wurtzite GaP (P63mc), -1.6% uniaxial strain along [0001] by BLYP+D3 -> strain energy 3.125 meV/atom, tension-positive uniaxial stress -2.932 GPa
ordered RuGe0.25Si0.75 (R3, rhombohedral), (11-20) in-plane biaxial strain of +4.5% by PBE -> strain energy 57.52 meV/atom, mean biaxial stress (tension positive) 13.97 GPa
MoSeTe (P-6m2, hexagonal), (0001) in-plane biaxial strain of -1% by PET-OMat-S+D3(BJ) (machine-learned potential) -> strain energy 2.550 meV/atom, mean biaxial stress (tension positive) -1.924 GPa
ferroelectric lithium metatantalate (R3c, rhombohedral), (11-20) in-plane biaxial strain of +2.4% by PBEsol -> strain energy 10.12 meV/atom, mean biaxial stress (tension positive) 6.372 GPa
ordered InP0.25As0.75 (Pmm2, orthorhombic), +2.4% (001) biaxial strain, out-of-plane dimension fixed by vdW-DF-cx -> strain energy 11.55 meV/atom, mean biaxial stress (tension positive) 2.568 GPa
titanium tungsten oxide (TiWO4) (I-4m2, tetragonal), (001) in-plane biaxial strain of -2.25% by PET-MAD-S 1.6 (machine-learned potential) -> strain energy 24.10 meV/atom, mean biaxial stress (tension positive) -16.40 GPa
CIn2Te (R3m, rhombohedral), (0001) in-plane biaxial strain of -1% by PBEsol -> strain energy 2.604 meV/atom, mean biaxial stress (tension positive) -1.493 GPa
wurtzite gallium mononitride (P63mc, hexagonal), +2% uniaxial deformation along [0001], cell otherwise fixed by GFN1-xTB (tight binding) -> strain energy 3.127 meV/atom, tension-positive uniaxial stress 3.812 GPa
Be2Hf2AlSb (P-6m2), +1.6% biaxial strain in the (0001) plane by PET-OMAD-S (machine-learned potential) -> strain energy 2.495 meV/atom, mean biaxial stress (tension positive) 1.641 GPa
alpha-tin(II) oxide (P4/nmm, tetragonal), (001) in-plane biaxial strain of +3% by r²SCAN+rVV10 (remark: doubtful: it includes the strain energy of another functional's geometry) -> strain energy 34.18 meV/atom
ordered Sb2Se2.5S0.5, 2D sheet, uniaxially strained in-plane by +0.8%, normal to a shortest lattice vector by PET-OMat-S (machine-learned potential) -> strain energy 0.110 meV/atom, uniaxial stress (tension positive) 0.118 N/m
B8N7P (Cm, monoclinic), uniaxial strain ∥ [100]: -0.8% by GFN1-xTB (tight binding) -> strain energy 0.994 meV/atom, tension-positive uniaxial stress -6.130 GPa
GeN4Si2 (P21/m, monoclinic), (001) in-plane biaxial strain of -1.6% by PBE (remark: doubtful) -> strain energy 7.704 meV/atom
ordered Ge0.5Si0.5O2 (P321, trigonal), +2% (0001) biaxial strain, out-of-plane dimension fixed by r2SCAN -> strain energy 2.369 meV/atom, mean biaxial stress (tension positive) 1.429 GPa
Zn2Te3O8 (C2/c), +3% biaxial strain in the (001) plane by PBEsol -> strain energy 7.442 meV/atom, mean biaxial stress (tension positive) 2.708 GPa
O6SiTi2 (C2, monoclinic), uniaxial strain ∥ [001]: -1% by rigid-ion Morse (force field) -> strain energy 0.177 meV/atom, tension-positive uniaxial stress -0.346 GPa
tetragonal CaTiO3 (I4/mcm), +1.2% biaxial strain in the (001) plane by rigid-ion Morse (force field) -> strain energy 2.692 meV/atom, mean biaxial stress (tension positive) 3.142 GPa
MgCoO2 (Pmmm), +1% biaxial strain in the (100) plane by rigid-ion Morse (force field) -> strain energy 1.941 meV/atom, mean biaxial stress (tension positive) 3.219 GPa
Co3GeS2Sn (R-3m, rhombohedral), (0001) in-plane biaxial strain of -1.5% by PET-OMat-S (machine-learned potential) -> strain energy 4.043 meV/atom, mean biaxial stress (tension positive) -3.028 GPa
ordered PbS0.25Se0.75 (P4/mmm, tetragonal), uniaxial strain ∥ [001]: -4.5% by PET-OMat-S (machine-learned potential) -> strain energy 25.26 meV/atom, tension-positive uniaxial stress -6.766 GPa
Th2S3-type dititanium trioxide, +3% (001) biaxial strain, out-of-plane dimension fixed by SevenNet-0 (machine-learned potential) -> strain energy 23.26 meV/atom, mean biaxial stress (tension positive) 12.74 GPa
CN2Nb6 (P-3m1, trigonal), (0001) in-plane biaxial strain of -1% by PBEsol -> strain energy 4.138 meV/atom, mean biaxial stress (tension positive) -4.636 GPa
hafnium titanium selenide (HfTi2Se6), 2D sheet, uniaxially strained in-plane by +1.2%, normal to a shortest lattice vector by PBEsol -> strain energy 0.871 meV/atom, uniaxial stress (tension positive) 0.783 N/m
K2CdSiSe4 (I-4), +1.5% uniaxial strain along [110] by PET-OMAD-S (machine-learned potential) -> strain energy -0.302 meV/atom, tension-positive uniaxial stress -0.225 GPa